Simulation summary

With ωB97M-V/SMD//B3LYP-D4, we obtain for the second transition state in the aqueous cleavage of the Sn-O bond of SnF3-OSi(OH)3 (a cluster model of a silicate of Sn) by F⁻ (3 further explicit waters, etchant at 1 mol/L, a path on which the metal first binds the new group; at this point: H transfer) a WBI of the Sn–O bond to the leaving group of 0.39, a central Sn atomic charge (IAO) of 2.09 e and an IAO atomic charge on the departing O atom of -0.96 e.
With r2SCAN, we obtain for a nearest-neighbor As_Si–Al_Si pair in quartz (silicon dioxide) (P3221, no. 154) (energetically preferred configuration in each charge state) (remark: the pair may not be bound; not checked against measurements) a transition level (0/2-) above Ev of 4.54 eV, a pressure coefficient of ε(0/-2) − EV of 64 meV/GPa and a pressure coefficient of the energy separation from the (0/-2) level up to the CBM of 29 meV/GPa.
Calculations on an O atom (bonded to C, and to Hf of the surface) of intact adsorbed CO on clean monoclinic HfO2(001) surface (coverage = 0.95/nm2) with HSE06 ΔSCF on r2SCAN+rVV10 geometries (remark: its lab check passed, but had no case like this; the surface is metastable, as it has a lower form; a bond of the surface opens) yield an EB(O 1s) (adsorbate-free surface E_vac = 0, calibrated to one experimental line) of 537.99 eV and a ΔBE(O 1s) vs. the substrate peak of 1.95 eV.
Calculations on Ta substituted for a single top-layer N atom at the (100) face of TiN (Ta moves off-site on relaxation) with rev-vdW-DF2 yield a z(Ta) − z(top atoms of clean surface) of 1.26 Å, an off-site displacement of Ta of 1.26 Å, a Ta–Ti NN distance of 2.60 Å, a QTAIM charge of Ta of -0.65 e and a maximal displacement magnitude among host atoms of 0.10 Å.
With r2SCAN, we obtain for polar orthorhombic (Pca21) ZrO2 with Eu on 12.5% of the cation sites and compensating vacancies on 3.12% of the O sites (0 GPa, Zr28Eu4O62 quasirandom supercell, single configuration) (remark: not checked against measurements; a more distorted form of the stress-free polar phase is lower) a unit-cell parameter a of 5.313 Å, a b-axis length of 5.125 Å and a unit-cell edge c of 5.184 Å.
Calculations on the reaction cyclo[CH(Si)CHCHCHCH]* → (Cp)* + Si* on Si-terminated HfSi(210) (axes b < c < a) with rev-vdW-DF2 (remark: not checked against measurements) yield a ΔrE for separately adsorbed species of -0.89 eV.
Calculations on a Cl atom (bonded to 2 In of the surface) of reacted SiH2Cl2 (split into ClH2Si (on O) and Cl (on In)) on clean bixbyite In2O3(111) surface (coverage = 0.56/nm2) with PBEsol ΔSCF on r2SCAN+rVV10 geometries (remark: its lab check passed, but had no case like this; other products may be lower) yield an EB(Cl 2p3/2) (adsorbate-free surface E_vac = 0, calibrated to one experimental line) of 203.40 eV.
With r2SCAN+rVV10, we obtain for the band of the antisymmetric deformation of CH3 bonded to Al (mixed with the antisymmetric deformation of CH3 bonded to Al and Rh; 2 modes per cell) at the reacting site before the step Cl* + AlMe2* → AlMe2Cl (earlier: AlMe2Cl monomer dissociates at its bond to Cl) on clean Rh(111) (cell area 1.0 nm²) a portion of the band attributable to the stated motion of 76 %.
Calculations on the N_O defect in C-type scandia (μ_tot(q = +3) = 2 μB, μ_tot(q = +2) = 1 μB) with r2SCAN + one-dimensional multiphonon theory with HSE06 coupling (remark: one charge is never the lowest (negative U); the repulsion is overstated; such values missed their lab check badly, and real capture can be far faster) yield a hole trapping cross-section at 300 K, direct multiphonon mechanism, trap charge +2 before capture of 1.5e-21 cm².
With PBEsol, we obtain for orthorhombic antipolar ZrO2 (space group No. 61, Pbca) containing uncompensated oxygen vacancies on 3.12% of the O sublattice (lattice-matched to the (001) plane of the polar phase at 0% biaxial strain, in its own lowest-energy orientation, Zr32O62 supercell) (remark: not checked against measurements) a film energy relative to the polar orthorhombic phase (Pca2_1) film of -13.9 meV per formula unit.
With HSE06 on r2SCAN geometries, we obtain for an O atom (bonded to 2 Ga and 1 Zn; 3.92 Å from the defect) at an O vacancy with one H 2.2 Å away (charge -1; as H on metal; the missing O was bonded to 2 Ga and 1 Zn; the metals nearest to the vacant site are Ga at 1.4 Å, Ga at 1.6 Å, Zn at 2.4 Å, Ga at 2.7 Å and Zn at 3.1 Å) in gallium zinc oxide (amorphous, 5 Ga per 1 Zn) (remark: such values missed their lab check; a learned potential made the glass; metals trap two of the electrons) a nuclear quadrupole coupling constant C_Q of ¹⁷O of 6.08 MHz.
With LAK with a full core hole on r2SCAN geometries, we obtain for an O atom (neighbours Ga at 2.01 Å (which has 5 O), In at 2.12 Å (5 O), In at 2.16 Å (5 O), In at 2.32 Å (5 O); 2.4 Å from the defect) at an O vacancy (charge +2; the missing O was bonded to 1 In and 2 Ga; nearest metals Ga at 1.9 Å, Ga at 2.1 Å, In at 2.4 Å, In at 3.4 Å and In at 3.6 Å) in indium gallium oxide (amorphous, 1 In per 1 Ga) (spectral broadening 1 eV, measured ZnO peak used as the energy calibration standard) (remark: such values missed their lab check; a learned potential made the glass) an onset energy of the oxygen K-edge NEXAFS spectrum at the 0.25 Mb level of 531.97 eV, a center of mass of the O K-edge XAS spectrum between 528 and 548 eV of 538.29 eV, an O K-edge XAS peak position (1st of 3 peaks) of 533.4 eV, an absorption peak position E_peak at the O K edge (peak 2 of 3) of 537.9 eV and an energy position of peak 3 of 3 in the O K-edge absorption spectrum of 545.2 eV.